Simulation summary

optB88-vdW//r2SCAN+rVV10 gives the reaction O-H* + GaMe3 → O-GaMe2* + CH4 (GaMe3 = trimethylgallium) on amorphous SiO2 with 4.1 OH per nm² (1.45 nm² cell) (remark: r2SCAN+rVV10 missed its lab check on barriers; one patch of a glass that a learned potential made; the slab has a lower form) an activation barrier (from the adsorbed state) of 0.28 eV and a transition-state energy (relative to the separated reactants) of -0.48 eV.

HSE06-D3(BJ)//r2SCAN+rVV10 gives the reaction SiH3CH3(g) → SiH2CH3* + H* (dissociative adsorption) at the two atoms of one dimer (bare Si and bare Si) on Si(001)-(2×1) with all other surface sites capped by Cl (A = 2.36 nm² per surface cell) (remark: r2SCAN+rVV10 missed its lab check on barriers) an activation barrier (from the adsorbed state) of 0.31 eV, a transition-state energy (relative to the separated reactants) of -0.60 eV and a reverse barrier of 2.02 eV.